At the DFT-r2SCAN level, ScIr5 (space group Cmmm) shows an elastic constant (C44) of 197 GPa, an elastic constant (C55) of 205 GPa and an elastic constant (C66) of 193 GPa.